DFT results

Task: estimate the DFT-HSE06 result for Fe3RuGa2 (space group #1) (remark: doubtful: it includes the strain energy of another functional's geometry).
Answer: ΔH_mix relative to Fe2Ga (Cmcm) and Ru2Ga (Cmcm) -61.31 meV/atom